DFT results

KAu3S2 [P-3m1] / HSE06 / computed band gap 2.0 eV
Sr3CoTaO7 [Fmm2] / HSE06 / computed band gap 1.9 eV
Cu3S2Cl2 [P2/m, #10] / HSE06 / computed band gap 0.0 eV
Cu5FeO8 [F-43m, #216] / HSE06 / computed band gap 0.7 eV
Ca3UP4 [P2/c, #13] / HSE06 / computed band gap 1.5 eV
Zn2P2S7 [C2] / HSE06 / computed band gap 3.4 eV
Tl-1212 TlSr2YCu2O7 / r2SCAN+U / computed band gap 1.2 eV
Tl8TeCl6 [R-3] / r2SCAN+rVV10 / computed band gap 1.7 eV